{"compound": "CaLa2Ga", "space_group": "No. 99", "method": "GGA-PBEsol", "ρ × λ (directional average) [10⁻¹⁶ Ω m²]": 16.41, "ρ0λ within the basal plane [10⁻¹⁶ Ω m²]": 14.12, "ρλ figure of merit for c-axis transport [10⁻¹⁶ Ω m²]": 24.24, "Poisson's ratio (Voigt–Reuss–Hill average)": 0.248, "speed of sound (longitudinal, polycrystalline) [km/s]": 3.155, "shear sound speed (polycrystalline) [km/s]": 1.827}
{"compound": "6H-SiC", "system": "+1% biaxial strain in the (10-10) plane, other dimensions held", "method": "PBEsol+D3(BJ)", "strain-induced change in total energy [meV per atom]": 3.597, "average of the two in-plane principal stresses (tension taken as positive) [GPa]": 5.708}
{"compound": "Hg2Cd4S3Se3", "space_group": "No. 156", "method": "Stillinger-Weber (force field)", "single-crystal elastic constant C44 [GPa]": 27.40, "Poisson's ratio (Voigt–Reuss–Hill average)": 0.280, "speed of sound (longitudinal, polycrystalline) [km/s]": 3.988, "shear sound speed (polycrystalline) [km/s]": 2.206, "ΘD (elastic) [K]": 246.0}
{"compound": "L12 MnNi3", "space_group": "Pm-3m", "measured": "saturation moment per atom = 1.1 μB (Cu3Au type, 0 K, ordered state)", "method": "r2SCAN+SOC", "magnetic moment [μB per atom]": 1.38}
{"compound": "ordered Cs0.25Rb0.75Sr0.5Ca0.5As", "space_group": "No. 42", "method": "rev-vdW-DF2", "cell volume per atom [Å^3/atom]": 38.2}
{"compound": "RaSnO3", "space_group": "Pm-3m", "method": "OFR2", "remark": "doubtful", "mh* (harmonic average over directions) [m_e]": 1.073}
{"compound": "ordered Cd0.5Hg0.5S0.5Te0.5", "space_group": "No. 160", "system": "-3.6% biaxial strain in the (10-10) plane", "method": "HSE", "cell volume per atom [Å^3/atom]": 29.2}
{"compound": "LiYTe2", "space_group": "No. 123", "method": "PET-MAD-S 1.6 (machine-learned potential)", "G_VRH [GPa]": 27.61, "Young's modulus (Voigt–Reuss–Hill average) [GPa]": 68.66, "single-crystal elastic constant C11 [GPa]": 75.35, "single-crystal elastic constant C12 [GPa]": 32.11, "single-crystal elastic constant C13 [GPa]": 15.94, "single-crystal elastic constant C33 [GPa]": 127.1}
{"compound": "RbMg4Sb3", "space_group": "No. 123", "method": "r²SCAN", "electron effective mass m* [m_e]": 0.37}
{"compound": "ScZrPSe", "space_group": "No. 160", "method": "LAK", "density of states N(E) averaged over approximately EF ± 0.2 eV [states/eV per atom]": 0.289, "average vF [10⁵ m/s]": 3.232}
{"compound": "PdNi2Al", "space_group": "No. 123", "system": "at 2.5 GPa", "method": "r²SCAN", "density of states N(E) averaged over approximately EF ± 0.2 eV [states/eV per atom]": 0.600, "average vF [10⁵ m/s]": 3.276, "spin polarization near the Fermi level [%]": -64.99, "highest spin magnetic moment among all atomic sites [μB]": 0.442}
{"compound": "CoPdAs", "space_group": "No. 216", "system": "on the lattice of RuPdAs", "method": "r2SCAN+rVV10", "remark": "doubtful: the cells may be in different spin or electronic states, so their differences needn't come from the stated change", "density of states N(E) averaged over approximately EF ± 0.2 eV [states/eV per atom]": 0.669, "average vF [10⁵ m/s]": 5.379}
{"compound": "Ta3NbW2Ru2", "space_group": "Pmm2", "method": "HSE", "density of states N(E) averaged over approximately EF ± 0.2 eV [states/eV per atom]": 0.256}
{"compound": "ordered In0.8Al0.2N", "space_group": "No. 160", "system": "-3% uniaxial strain along [1-100]", "method": "GGA-PBEsol", "lowest Γ-point phonon frequency excluding acoustic modes (imaginary reported as negative) [cm-1]": 50.63}
{"compound": "W6RhNi", "space_group": "No. 200", "method": "GGA-PBEsol", "Poisson's ratio (Voigt–Reuss–Hill average)": 0.325, "speed of sound (longitudinal, polycrystalline) [km/s]": 5.153, "shear sound speed (polycrystalline) [km/s]": 2.622, "ΘD (elastic) [K]": 355.9}
{"compound": "Y4SeS5", "space_group": "P-1", "method": "GGA-PBEsol", "bulk modulus [GPa]": 56}